DFT results

Q: What does MACE-MPA-0 (machine-learned potential) give for YCuAg in No. 12?
A: The V/N is 20 A^3/atom.

Q: What does SevenNet-0 (machine-learned potential) give for CaY2S3O in No. 8?
A: The minimum optical phonon frequency ω_min at the Γ point (imaginary modes negative) is 88.33 cm-1.